According to DFT-PBE, GaIn4Sb5 [Cm, monoclinic] ((001) in-plane biaxial strain of -2.4%) has a longest In bond length in the first coordination shell of 2.865 angstrom and an out-of-plane strain normal to (001) of 2.030 %.